[r²SCAN] Mn3FeGe2 (Ibam): nearest neighbours (Mn–Ge) = 2.50 Å, nearest neighbours (Fe–Ge) = 2.51 Å
[r2SCAN+rVV10] CH5O3P (P21/c): nearest neighbours (H–O) = 1.01 Å, nearest neighbours (C–H) = 1.09 Å, nearest neighbours (P–O) = 1.51 Å
[r²SCAN] LaY2InO (P4/mmm): nearest neighbours (Y–O) = 2.41 Å, nearest neighbours (La–O) = 2.52 Å, nearest neighbours (La–In) = 3.41 Å
[r²SCAN] KNiScS3 (P21/m): nearest neighbours (Ni–S) = 2.24 Å, nearest neighbours (Sc–S) = 2.53 Å, nearest neighbours (K–S) = 3.16 Å